Task: estimate the r2SCAN+rVV10//rev-vdW-DF2 result for the step HCOOH* + Cl* → HCOO* + HCl* on Ir(111) with a preadsorbed Cl coverage of 7.8 nm⁻² (A = 1.03 nm²) (remark: not checked against measurements; the search may have missed a lower arrangement of the layer).
Answer: reaction energy E_rxn, non-interacting separate adsorbates 0.06 eV

Q: What does RPBE//rev-vdW-DF2 give for Rh(CH2CHCH2)* + H* → Rh* + CH3CHCH2* on Rh(100) (remark: this method puts whole depositions too far uphill)?
A: The reaction energy E_rxn, non-interacting separate adsorbates is 0.19 eV.